Simulation summary

compound; case; functional; remark; deformation energy of the surface [eV]; deformation energy of the adsorbate [eV]; interaction energy of the deformed adsorbate and surface [eV]; nonlocal dispersion term of the adsorption energy [eV]
adsorbed SiH₃(NiPr₂) on amorphous Al₂O₃ at an OH coverage of 7.2 groups per nm²; coverage 0.90 per nm², intact; r²SCAN+rVV10; "one small patch, and a learned potential made the glass; the surface is metastable, as it has a lower form"; 0.08; 0.16; -1.19; -0.49